| Compound | Symmetry | Case | Method | Remark | Energy of formation [eV per atom] |
|---|---|---|---|---|---|
| Pb3Sn2S5 | C2/m, No. 12 | - | r2SCAN+rVV10 | doubtful: it includes the strain energy of another functional's geometry | -0.64 |
| strontium magnesium pyrophosphate | C2, No. 5 | - | SevenNet-0+D3(BJ) (machine-learned potential) | - | -2.74 |
| Sc3Ru2IrAl3 | P-62m, No. 189 | - | DFT (LDA) | doubtful: it includes the strain energy of another functional's geometry | -0.68 |
| ZrMoWO8 | Cc, No. 9 | - | SCAN | doubtful: it includes the strain energy of another functional's geometry | -2.64 |
| BiSb3S2Te4 | Pm, No. 6 | two-dimensional structure, 1L nanosheet | PET-OMat-S+D3(BJ) (machine-learned potential) | - | -0.14 |
| lanthanum diselenide | P21/c, No. 14 | - | hybrid DFT (HSE06) | - | -1.98 |
| AgPtCu10 | I4/mmm, No. 139 | - | optPBE-vdW | - | 0.00 |
| YScCu2 | P4/mmm | - | hybrid DFT (HSE06) | doubtful: it includes the strain energy of another functional's geometry | -0.25 |
| Sr2SnSbP | Cm, No. 8 | - | PET-OMat-S (machine-learned potential) | - | -0.75 |
| Pd3PtO2Cl4 | C2/m | - | DFT (r2SCAN) | - | -0.58 |
| Ag2Fe2Rh8Al3Ga | I4/mmm, No. 139 | - | PET-OMat-S (machine-learned potential) | - | -0.42 |
| Ba2Sc2Sb2P | I4/mmm, No. 139 | - | hybrid DFT (HSE06) | doubtful: it includes the strain energy of another functional's geometry | -1.28 |
| SnSe3 | P21/m, No. 11 | - | DFT (r2SCAN) | - | -0.17 |
| CaYCu2Ga4 | Amm2 | - | DFT (r2SCAN) | - | -0.50 |
| Ti3VCN3 | R3m, No. 160 | - | PET-OMAD-S (machine-learned potential) | - | -1.58 |
| Ba2ZnAsSb | P21/m, No. 11 | - | hybrid DFT (HSE06) | doubtful: it includes the strain energy of another functional's geometry | -1.05 |